First-principles data

Q: What does LDA give for a free-standing 2D crystal of orthorhombic I1 Sc1 Te1 (Pmmn) (3-layer) (remark: doubtful)?
A: The conduction-band effective mass is 0.62 m0.

Task: estimate the OFR2 result for rhombohedral lanthanum aluminum sulfide LaAlS3 (R-3c).
Answer: conduction-band effective mass 0.79 m0

Task: estimate the PBEsol result for monoclinic Al3 Ga1 N3 P1 (Pm) (remark: doubtful: the gap is so narrow that the bands may be inverted).
Answer: conduction-band effective mass 0.22 m0

Q: What does TPSS give for trigonal sodium lithium beryllium arsenide NaLiBe2As2 (P-3m1)?
A: The conduction-band effective mass is 0.39 m0.

Q: What does PBEsol give for monoclinic mercury zinc selenide HgZn2Se3 (Cc)?
A: The conduction-band effective mass is 0.04 m0.

Task: estimate the LAK result for monoclinic indium gallium niobium oxide InGaNb2O8 (P2).
Answer: conduction-band effective mass 1.71 m0

Q: What does TPSS give for triclinic Al1 Ga3 Ge4 O14 (P1)?
A: The conduction-band effective mass is 0.32 m0.

Q: What does rev-vdW-DF2 give for monoclinic ordered GeSe0.75Te0.25 (P2_1/m)?
A: The conduction-band effective mass is 0.27 m0.

Task: estimate the r²SCAN result for AgAuAl2O4 (P-6m2).
Answer: conduction-band effective mass 0.56 m0

Task: estimate the PBEsol result for monoclinic osmium ruthenium phosphide OsRuP4 (P2/m).
Answer: conduction-band effective mass 0.78 m0

Q: What does r²SCAN give for SrCa3Si2 (Pmc21)?
A: The conduction-band effective mass is 0.25 m0.

Q: What does r²SCAN give for triclinic lutetium scandium copper oxide LuSc2CuO6 (P-1) (remark: doubtful)?
A: The conduction-band effective mass is 1.72 m0.

Q: What does r2SCAN+D3(BJ) give for monoclinic Br1 I1 Mg2 Se1 (C2/m) (remark: doubtful)?
A: The conduction-band effective mass is 0.41 m0.

Task: estimate the SG4 result for monoclinic copper silver niobium oxide CuAgNb2O6 (P2_1).
Answer: conduction-band effective mass 0.77 m0

Q: What does MS2 give for triclinic Ga1 H1 O3 S1 (P-1)?
A: The conduction-band effective mass is 1.05 m0.

Q: What does rSCAN give for orthorhombic ordered Al0.25In0.75O (Amm2)?
A: The conduction-band effective mass is 0.22 m0.

Q: What does MS1 give for monoclinic calcium niobium nitride Ca2NbN3 (C2/c)?
A: The conduction-band effective mass is 0.56 m0.

Q: What does HISS give for a free-standing 2D crystal of orthorhombic calcium tin sulfide CaSn2S5 (Pmmn) (1-layer)?
A: The conduction-band effective mass is 0.31 m0.

Q: What does r2SCAN+D3(BJ)-ATM+SOC give for triclinic ordered ReS0.5Se1.5 (P-1)?
A: The conduction-band effective mass is 0.81 m0.

Q: What does r2SCAN+D3(BJ)-ATM give for tetragonal Al3 As4 S16 Sc1 (I-4)?
A: The conduction-band effective mass is 0.70 m0.

Task: estimate the SOGGA result for trigonal calcium lead telluride CaPb2Te3 (P-3m1).
Answer: conduction-band effective mass 0.16 m0

Q: What does PBEsol give for monoclinic Ba2 Br3 Cl1 H2 (Pm) (remark: doubtful)?
A: The conduction-band effective mass is 0.53 m0.

Q: What does HSE06+D3 give for CdI2-type SiS2 (P-3m1)?
A: The conduction-band effective mass is 0.38 m0.

Task: estimate the PBEsol result for orthorhombic Ca3 Mg1 O3 S1 (Amm2) (remark: doubtful).
Answer: conduction-band effective mass 0.57 m0